{"formula": "gaseous RuH2(PF3)3", "case": "name: dihydridotris(trifluorophosphine)ruthenium", "xc": "ωB97X-D3(BJ)", "Hirshfeld atomic charge of Ru [e]": 0.06, "lowest net atomic charge on H from Hirshfeld population analysis [e]": -0.09, "maximum H partial atomic charge (Hirshfeld) [e]": -0.05, "least positive Hirshfeld charge on one trifluorophosphine ligand [e]": -0.01, "most positive Hirshfeld charge on one trifluorophosphine ligand [e]": 0.04}